Calculated properties

SCAN predicts that wurtzite zinc sulphide (space group P6$_{3}$mc) (+0.75% biaxial strain in the (10-10) plane) has a calculated direct band gap of 2.677 eV. As measured, unstrained ZnS (2H, P63mc) has a band gap of 3.91 eV (2 K, gap at Gamma).

MACE-MPA-0 (machine-learned potential) predicts that a sheet of H$_{2}$MnO$_{2}$ (-1% biaxial strain in its plane) (remark: without LO-TO splitting) has an ω$_{max}$(Γ) of 3720 1/cm.